Simulation summary

| formula | space group | functional | average electron effective mass [m_e] |
|---|---|---|---|
| AgScSrTe3 | P2_1/m, no. 11 | r²SCAN-L | 0.55 |
| ZrCaSiGeO7 | P1, no. 1 | DFT (r2SCAN) | 0.58 |